Calculated properties

formula	symmetry	theory	calculated E_gap [eV]
Ru2Ni	I4/mmm	HSE03+SOC	0.00